Simulation summary

With r2SCANh, we obtain for wurtzite-stannite Cu2CdSiSe4 a computed direct gap E_g^dir of 1.49 eV, a computed band gap with SOC of 1.46 eV, a ρ of 5.41 g cm⁻³ and an energy relative to competing phases of -21 meV per atom.